{"formula": "Cd4Zn4S5Te3", "sg": "P3m1, #156", "case": "neutral vacant zinc site (next to 4 Te), 48-atom cell, μ_i = μ_i(pure element)", "xc": "MACE-MPA-0 (machine-learned potential)", "defect formation energy [eV]": 1.4}
{"formula": "Ta5AlSi2", "sg": "I4/mcm, #140", "case": "neutral interstitial hydrogen atom, 32-atom cell, μ_i = μ_i(pure element)", "xc": "HSE06", "remark": "doubtful: it includes the strain energy of another functional's geometry", "defect formation energy [eV]": -0.5}
{"formula": "Ca2AgZn4Ge3", "sg": "P-4m2, #115", "case": "neutral vacant calcium site, 30-atom cell, μ_i = μ_i(pure element)", "xc": "LDA", "remark": "doubtful: it includes the strain energy of another functional's geometry", "defect formation energy [eV]": 3.2}
{"formula": "yttrium monocarbide (YC)", "sg": "C2/m, #12", "case": "neutral vacant yttrium site (5-fold site), 24-atom simulation cell, C-rich chemical potentials", "xc": "r2SCAN", "defect formation energy [eV]": 2.8}
{"formula": "CdHg2S2Se", "sg": "C2, #5", "case": "neutral vacant sulfur site, 24-atom cell, μ_i = μ_i(pure element)", "xc": "PET-MAD-S 1.6+D3(BJ) (machine-learned potential)", "defect formation energy [eV]": 1.7}
{"formula": "BaVSnF6", "sg": "P1, #1", "case": "neutral vacant fluorine site (site 6 of 6), 27-atom cell, μ_i = μ_i(pure element)", "xc": "HSE06", "remark": "doubtful: it includes the strain energy of another functional's geometry", "defect formation energy [eV]": 5.7}
{"formula": "In2Ga2AlN5", "sg": "Cm, #8", "case": "neutral nitrogen interstitial, 30-atom cell, μ_i = μ_i(pure element)", "xc": "LAK", "remark": "doubtful: it includes the strain energy of another functional's geometry", "defect formation energy [eV]": 4.1}
{"formula": "Ca3Pd2Ag7", "sg": "C2/m", "case": "neutral Pd vacancy, 36-atom cell, from the pure elements", "xc": "r2SCAN", "defect formation energy [eV]": 1.1}